first transition state in the aqueous cleavage of the Si-O bond of Si(OH)3-OSi(OH)3 (a cluster model of SiO2) by acid hydrolysis with H3O⁺, 2 further explicit waters, etchant at 1 mol/L, associative path; at this point: Si-O forms and H transfer; B3LYP-D4/C-PCM; silicon–oxygen separation along the bond to the leaving group: 1.774 Å; imaginary frequency magnitude: 425 1/cm; Si-O distance (forming bond): 2.131 Å; ∠(incoming group···central atom–leaving group): 178 deg
first transition state in the aqueous cleavage of the Si-O bond of Si(OSiH3)2(SiH3)-OSiH3 (a cluster model of silicon's native oxide) by HF2⁻, 3 further explicit waters, etchant at 1 mol/L, associative path; at this point: Si-F forms; B3LYP-D4/C-PCM; silicon–oxygen separation along the bond to the leaving group: 1.654 Å; imaginary frequency magnitude: 77 1/cm; Si-F distance (forming bond): 2.173 Å; ∠(incoming group···central atom–leaving group): 82 deg
the intermediate in the aqueous cleavage of the Si-O bond of Si(CH3)(OH)2-OSi(OH)3 (a cluster model of a low-k organosilicate) by OH⁻, 3 further explicit waters, etchant at 1 mol/L, associative path; at this point: adduct; B3LYP-D4/C-PCM; silicon–oxygen separation along the bond to the leaving group: 1.811 Å
second transition state in the aqueous cleavage of the Si-O bond of Si(OH)3-OAl(OH)3⁻ (a cluster model of a silicate of Al) by HF with H3O⁺, 3 further explicit waters, etchant at 1 mol/L, its parts already together, associative path; at this point: 2 H transfers; B3LYP-D4/C-PCM; silicon–oxygen separation along the bond to the leaving group: 1.630 Å; imaginary frequency magnitude: 594 1/cm
the first transition state in the aqueous cleavage of the Si-O bond of Si(OSiH3)(OH)2-OSiH3 (a cluster model of SiO2) by HF2⁻ with NH4⁺, 3 further explicit waters, etchant at 1 mol/L, its parts already together, associative path; at this point: Si-F forms; B3LYP-D4/C-PCM; silicon–oxygen separation along the bond to the leaving group: 1.632 Å; imaginary frequency magnitude: 142 1/cm; Si-F distance (forming bond): 2.291 Å; ∠(incoming group···central atom–leaving group): 82 deg
third transition state in the aqueous cleavage of the Si-O bond of Si(OH)2(O⁻)-OSiH3 (a cluster model of SiO2 in an alkali) by HF with H3O⁺, 3 further explicit waters, etchant at 1 mol/L, its parts already together, associative path; at this point: Si-O breaks; B3LYP-D4/C-PCM; silicon–oxygen separation along the bond to the leaving group: 2.184 Å; imaginary frequency magnitude: 111 1/cm
first transition state in the aqueous cleavage of the Si-O bond of Si(OH)F2-OSiH3 (a cluster model of SiO2) by acetic acid, 3 further explicit waters, etchant at 1 mol/L, associative path; at this point: Si-O forms; B3LYP-D4/C-PCM; silicon–oxygen separation along the bond to the leaving group: 1.623 Å; imaginary frequency magnitude: 97 1/cm; Si-O distance (forming bond): 2.156 Å; ∠(incoming group···central atom–leaving group): 85 deg
the first transition state in the aqueous cleavage of the Si-O bond of Si(OH)3-OSiF3 (a cluster model of SiO2) by HF2⁻, 3 further explicit waters, etchant at 1 mol/L, associative path; at this point: Si-F forms; B3LYP-D4/C-PCM; silicon–oxygen separation along the bond to the leaving group: 1.690 Å; imaginary frequency magnitude: 142 1/cm; Si-F distance (forming bond): 2.321 Å; ∠(incoming group···central atom–leaving group): 175 deg
the first intermediate in the aqueous cleavage of the Si-O bond of Si(OSi(OH)3)(OH)2-OSi(OH)3 (a cluster model of SiO2) by HF2⁻, 3 further explicit waters, etchant at 1 mol/L, associative path; at this point: adduct; B3LYP-D4/C-PCM; silicon–oxygen separation along the bond to the leaving group: 1.725 Å; silicon–fluorine distance in the new bond: 1.737 Å; ∠(new ligand–central atom–leaving group): 177 deg
the first intermediate in the aqueous cleavage of the Si-O bond of Si(OSiH3)2(OH)-OSiH3 (a cluster model of SiO2) by H3PO4 with H3O⁺, 3 further explicit waters, etchant at 1 mol/L, its parts already together, associative path; at this point: adduct; B3LYP-D4/C-PCM; silicon–oxygen separation along the bond to the leaving group: 1.650 Å
2nd TS of Si-O scission in SiO2 wet etching (etchant HF, water solvent, cluster model Si(OSiH3)(OH)2-OSiH3), 6 further explicit waters, etchant at 1 mol/L, associative path; at this point: 2 H transfers; B3LYP-D4/C-PCM; silicon–oxygen separation along the bond to the leaving group: 1.867 Å; imaginary frequency magnitude: 581 1/cm
first transition state in the aqueous cleavage of the Si-O bond of Si(OH)2-O in the ring Si(OH)2O(SiH2O)4 (a cluster model of SiO2) by HF with H3O⁺, 3 further explicit waters, etchant at 1 mol/L, its parts already together, associative path; at this point: Si-F forms and H transfer; B3LYP-D4/C-PCM; silicon–oxygen separation along the bond to the leaving group: 1.673 Å; imaginary frequency magnitude: 215 1/cm; Si-F distance (forming bond): 2.197 Å; ∠(incoming group···central atom–leaving group): 177 deg
the gas-phase protolysis Si(CH3)3(N(CH3)2) + CH3OH → Si(CH3)3(OCH3) + HN(CH3)2; ωB97X-D3(BJ); newly formed Si–O bond distance in product 1: 1.66 Å; Si–O Mayer bond order in the first product (new bond): 1.12; Hirshfeld partial charge on the Si atom of the first product: 0.43 e; newly formed H–N bond distance in product 2: 1.01 Å; Mayer bond order of the new H-N bond in the second product: 0.98
first transition state in the aqueous cleavage of the Si-O bond of Si(OH)2-O in the ring Si(OH)2O(Si(OH)2O)3 (a cluster model of SiO2) by OH⁻, 3 further explicit waters, etchant at 1 mol/L, associative path; at this point: Si-O forms and H transfer; B3LYP-D4/C-PCM; silicon–oxygen separation along the bond to the leaving group: 1.671 Å; imaginary frequency magnitude: 764 1/cm; Si-O distance (forming bond): 1.862 Å; ∠(incoming group···central atom–leaving group): 88 deg
fourth transition state in the aqueous cleavage of the Si-O bond of Si(NH2)2(OH)-OSiH3 (a cluster model of silicon oxynitride) by water, 3 further explicit waters, in pure water, associative path; at this point: Si-O breaks; B3LYP-D4/C-PCM; silicon–oxygen separation along the bond to the leaving group: 2.655 Å; imaginary frequency magnitude: 107 1/cm
sixth transition state in the aqueous cleavage of the Si-O bond of Si(NH2)2(OH)-OSiH3 (a cluster model of silicon oxynitride) by water (helped by H3PO4), 3 further explicit waters, etchant at 1 mol/L, associative path; at this point: Si-O forms; B3LYP-D4/C-PCM; silicon–oxygen separation along the bond to the leaving group: 1.661 Å; imaginary frequency magnitude: 88 1/cm; Si-O distance (forming bond): 2.706 Å; ∠(incoming group···central atom–leaving group): 164 deg
third transition state in the aqueous cleavage of the Si-O bond of Si(OSiH3)2(OH)-OSiH3 (a cluster model of SiO2) by water (helped by NH4⁺), 3 further explicit waters, etchant at 1 mol/L, associative path; at this point: Si-O breaks; B3LYP-D4/C-PCM; silicon–oxygen separation along the bond to the leaving group: 2.195 Å; imaginary frequency magnitude: 87 1/cm
second transition state in the aqueous cleavage of the Si-O bond of Si(OH)2-O in the ring Si(OH)2O(SiH2O)4 (a cluster model of SiO2) by HF with H3O⁺, 3 further explicit waters, etchant at 1 mol/L, its parts already together, associative path; at this point: H transfer; B3LYP-D4/C-PCM; silicon–oxygen separation along the bond to the leaving group: 1.781 Å; imaginary frequency magnitude: 415 1/cm
gaseous SiOBr2⁺, doublet, cation of: dibromooxosilicon; ωB97X-D3(BJ); Si–O distance: 1.617 Å; Si–Br interatomic distance (central atom to ligand): 2.090 Å; bond angle ∠(Br–Si–Br): 128 deg; Br-Si-O bond angle: 116 deg
the first transition state in the aqueous cleavage of the Si-O bond of SiH3-OH by HF with H3O⁺, 3 further explicit waters, etchant at 1 mol/L, its parts already together, associative path; at this point: Si-F forms and 3 H transfers; B3LYP-D4/C-PCM; silicon–oxygen separation along the bond to the leaving group: 1.760 Å; imaginary frequency magnitude: 240 1/cm; Si-F distance (forming bond): 2.185 Å; ∠(incoming group···central atom–leaving group): 176 deg
second intermediate in the aqueous cleavage of the Si-O bond of Si(OH)3-OTi(OH)3 (a cluster model of a silicate of Ti) by water (helped by H3PO4), 3 further explicit waters, etchant at 1 mol/L, associative path; at this point: adduct; B3LYP-D4/C-PCM; silicon–oxygen separation along the bond to the leaving group: 1.839 Å
intermediate in the aqueous cleavage of the Si-O bond of Si(CH3)3-OSi(OH)3 (a cluster model of a silylated oxide or low-k film) by OH⁻ with N(CH3)4⁺, 3 further explicit waters, etchant at 1 mol/L, its parts already together, associative path; at this point: adduct; B3LYP-D4/C-PCM; silicon–oxygen separation along the bond to the leaving group: 1.948 Å
fourth transition state in the aqueous cleavage of the Si-O bond of Si(OH)2F-OSi(OH)3 (a cluster model of SiO2) by water (helped by NH4⁺), 3 further explicit waters, etchant at 1 mol/L, associative path; at this point: Si-O breaks; B3LYP-D4/C-PCM; silicon–oxygen separation along the bond to the leaving group: 2.271 Å; imaginary frequency magnitude: 132 1/cm
first transition state in the aqueous cleavage of the Si-O bond of Si(CH2Cl)(OH)2-OSiH3 (a cluster model of a low-k film or a silane's monolayer) by HF with H3O⁺, 3 further explicit waters, etchant at 1 mol/L, its parts already together, associative path; at this point: Si-F forms and 3 H transfers; B3LYP-D4/C-PCM; silicon–oxygen separation along the bond to the leaving group: 1.630 Å; imaginary frequency magnitude: 165 1/cm; Si-F distance (forming bond): 2.202 Å; ∠(incoming group···central atom–leaving group): 84 deg